Computed values

r2SCAN+rVV10 gives the reaction O-H* + SnCl4 → O-SnCl3* + HCl on dried amorphous SiO2 with 1.4 × 10¹⁴ free OH/cm² and strained, exposed surface Si (1.45 nm² periodic slab model) (remark: one patch of a glass that a learned potential made; the slab has a lower form) a Bader charge of the reacting O atom at the transition state of -1.43 e, a Bader charge of the reacting H atom at the transition state of 0.50 e, a Bader charge of the reacting Sn atom at the transition state of 2.19 e and a Bader charge of the reacting Cl atom at the transition state of -0.52 e.